Computed values

LAK run on Ge1 La1 N2 O2 Y1 (P3m1) finished: electron effective mass = 0.64 mₑ
PBEsol run on Ti6MoFe (I4/mmm), +0.75% uniaxial strain along [001] finished: near-Fermi-level density of states (DOS, window half-width ≈ 0.2 eV) = 1.358 states/eV per atom, strain energy = 0.212 meV/atom, axial stress under uniaxial loading (tensile positive) = 1.027 GPa